At the PBEsol level, KIBr₂ in R-3m shows a me* of 0.69 m_e.
According to LDA, Li₂GeMoN₄ in I-4 has a me* of 0.57 m_e.
At the r²SCAN level, AgAlGeSeS₃ in P1 shows a me* of 0.29 m_e.
At the PBEsol level, Cs₂GeP₂ in Ibam shows a me* of 0.84 m_e.
At the r²SCAN level, In₅GaP₆ in C222 shows a me* of 0.08 m_e.
According to r²SCAN, Pb₃MgS₃Se in R3m has a me* of 0.28 m_e.
According to PBEsol, NaLi2BiCl6 in R3 has a me* of 1.00 m_e.
According to BEEF-vdW, BeMg3S4 in P-43m has a me* of 0.29 m_e.
At the SCAN level, Ag₂HgCl₂Br₂ in C2 shows a me* of 0.34 m_e.
At the LDA (VWN) level, K₆S₂Se in I4/mmm shows a me* of 0.33 m_e.
At the PBEsol level, LiLu₂NbO₆ in R3 (remark: doubtful) shows a me* of 2.67 m_e.
According to BEEF-vdW, ordered BeZnSe₀.₅S₁.₅ in C2 has a me* of 0.30 m_e.
At the HSE06+D3(BJ) level, TiTeHBr in R3m shows a me* of 0.80 m_e.
At the HSE06 level, ordered Mg₀.₄Cd₀.₂Hg₀.₂Zn₀.₂S in Cm shows a me* of 0.22 m_e.
At the LDA level, MgIn₂GeN₄ in Pm shows a me* of 0.09 m_e.
According to HSE06, BeCdZn₂Te₄ in R3m has a me* of 0.14 m_e.
At the PBEsol level, ScIn2N3 in Immm shows a me* of 0.13 m_e.
At the r²SCAN+D4 level, distrontium silicate (Sr₂SiO₄) in Fddd shows a me* of 0.43 m_e.
According to r²SCAN, scandium orthoniobate (ScNbO₄) in C2/c has a me* of 1.55 m_e.
According to r²SCAN+rVV10, PbHg₃ZnS₅ in R3m has a me* of 0.09 m_e.
At the rMGGAC level, SrPH in R3m shows a me* of 0.41 m_e.
At the mBEEF level, BaSrHgP₂ in Cmc2₁ shows a me* of 0.24 m_e.
According to r²SCAN, ordered LiTa₀.₅Nb₀.₅O₂ in P-3m1 (periodic 2/2 multilayer) has a me* of 2.17 m_e.
At the revTPSS level, gallium orthoniobate (GaNbO₄) in P2₁2₁2 shows a me* of 1.02 m_e.